Simulation summary

| Compound | Space group | Theory | Remark | Highest phonon wavenumber at q = 0 (without LO–TO splitting) [1/cm] |
|---|---|---|---|---|
| ScIn2B3N6 | P31m, #157 | MACE-MPA-0 (machine-learned potential) | without LO-TO splitting | 999 |